DFT results

Within r2SCAN+rVV10, with faces that a learned potential relaxed and DFT didn't, 4H-GaAs (space group P63mc) is found to have a formation energy of a 5 nm particle, from slabs that a learned potential relaxed and DFT didn't of -0.271 eV per atom.
ScNi2B2C (space group #139) (face: (0 0 1)) was studied in r2SCAN, with faces that a learned potential relaxed and DFT didn't, where its formation energy of a 5 nm particle, from slabs that a learned potential relaxed and DFT didn't equals -0.360 eV per atom.
Sr4Bi6O13 (space group #38) was studied in r2SCAN+rVV10, with faces that a learned potential relaxed and DFT didn't, where its formation energy of a 5 nm particle, from slabs that a learned potential relaxed and DFT didn't equals -1.918 eV per atom.
Within r2SCAN, with faces that a learned potential relaxed and DFT didn't, Bi3O4Cl (space group #197) is found to have a formation energy of a 5 nm particle, from slabs that a learned potential relaxed and DFT didn't of -1.234 eV per atom.
pyrochlore Y2Ti2O7 (space group Fd-3m) was studied in r2SCAN, with faces that a learned potential relaxed and DFT didn't, where its formation energy of a 5 nm particle, from slabs that a learned potential relaxed and DFT didn't equals -3.508 eV per atom.
Within r2SCAN, with faces that a learned potential relaxed and DFT didn't, ScZr2As (space group P42/n) is found to have a formation energy of a 5 nm particle, from slabs that a learned potential relaxed and DFT didn't of -0.562 eV per atom.
Cs3Mo12O36(AsO4) (space group I23) was studied in r2SCAN+U, with faces that a learned potential relaxed and DFT didn't, where its formation energy of a 5 nm particle, from slabs that a learned potential relaxed and DFT didn't equals -1.939 eV per atom.